DFT results

1. orthorhombic Bi3 Cu1 S6 Sr1 (space group Pmc2_1): r²SCAN (remark: signs depend on the cell's orientation) piezoelectric stress coefficient e15 1.19 C/m², piezoelectric stress coefficient e24 0.03 C/m², piezoelectric stress coefficient e31 0.21 C/m², piezoelectric stress coefficient e32 -0.03 C/m², piezoelectric stress coefficient e33 0.13 C/m²